Computed values

Task: estimate the vdW-DF3-opt2 result for K$_5$H$_4$Br (R$\bar{3}$m) (remark: doubtful).
Answer: electron effective mass 0.60 mₑ